Mo((CH3)3CN)2Cl2 adsorbed on Mo(110) precovered with 14.3 Al per nm², cell cross-section 1.75 nm^2 by rev-vdW-DF2 (remark: this method missed its lab check on clean surfaces; an adsorbed state may be short-lived; it may split as it lands) → ΔE_ads (negative for stable adsorption) -2.57 eV